{"compound": "P21/c Hf₀.₅Zr₀.₅O₂ with 3.12% of the cations replaced by Mg, charge-balanced by O vacancies at 1.56% site concentration", "system": "clamped to the polar phase's (001) plane at +3% biaxial strain, in its own lowest orientation, one quasi-random Zr16Hf15MgO63 cell", "method": "DFT (PBEsol)", "remark": "not checked against measurements", "mean static permittivity (at fixed strain)": 19.6, "static permittivity normal to the film (at fixed strain, with its long axis in the film's plane and its twofold axis in the film's plane)": 21.5, "mean optical permittivity": 5.04, "lowest principal static permittivity (at fixed strain)": 16.7, "middle principal static permittivity (at fixed strain)": 20.4, "highest principal static permittivity (at fixed strain)": 21.6}
{"compound": "P21/c HfO₂ with 3.12% of the cations replaced by Sr, charge-balanced by O vacancies at 1.56% site concentration", "system": "clamped to the polar phase's (001) plane at -3% biaxial strain, in its own lowest orientation, one quasi-random Hf31SrO63 cell", "method": "DFT-LDA", "remark": "not checked against measurements", "mean static permittivity (at fixed strain)": 16.7, "static permittivity normal to the film (at fixed strain, with its long axis along the film's normal and its twofold axis in the film's plane)": 14.6, "mean optical permittivity": 5.00, "lowest principal static permittivity (at fixed strain)": 14.2, "middle principal static permittivity (at fixed strain)": 17.4, "highest principal static permittivity (at fixed strain)": 18.4}